Compound  Case  Theory  Remark  Result
GaN (gallium(III) nitride)  Ge incorporated on the N sublattice, charge +2, spin 3/2, about C3v symmetry, nucleus: Ge with 4 Ga at 2.39 to 2.41 Å, part of the defect and with the most spin  PBEsol on HSE06 geometries  the isotropic part lacks core polarization  a_iso(⁷³Ge) 3.18 MHz; ⁷³Ge dipolar hyperfine constant T (A∥ = a_iso + 2T) -0.18 MHz
gaseous RuF3  name: ruthenium trifluoride  binary-encounter-Bethe (BEB) theory on Hartree-Fock orbitals with an ωB97M-V threshold  not checked against measurements; Hartree-Fock's electronic state may differ from DFT's  electron collisional ionisation rate coefficient in a Maxwellian plasma with kT_e = 2 eV 2.5e-17 m³/s; electron collisional ionisation rate coefficient in a Maxwellian plasma with kT_e = 3 eV 3.4e-16 m³/s; electron collisional ionisation rate coefficient in a Maxwellian plasma with kT_e = 5 eV 3.6e-15 m³/s; electron collisional ionisation rate coefficient in a Maxwellian plasma with kT_e = 10 eV 2.8e-14 m³/s
InAs (F-43m) with a substitutional beryllium concentration of 1.1×10²¹ cm⁻³ (6.25% of the indium sublattice)  periodic impurity array (q = 0), undoped r2SCAN+rVV10 latt. params., w/o SOC  r2SCAN  not checked against measurements  E_V − E_F (undoped host with the same number of holes in jellium) 0.280 eV
transition state in the aqueous cleavage of the Ge-H bond of GeH2(GeH3)-H (a cluster model of germanium) by F⁻  3 further explicit waters, etchant at 1 mol/L, direct path with no adduct; at this point: Ge-F forms, Ge-H breaks and H transfer  ωB97M-V/SMD//B3LYP-D4  -  Wiberg index of the scissile Ge–H bond to the leaving group 0.22; charge of the central Ge in Knizia's intrinsic atomic orbital scheme 0.65 e; IAO atomic charge on the departing H atom -0.24 e; Wiberg bond index (WBI) for the incipient Ge–F bond 0.46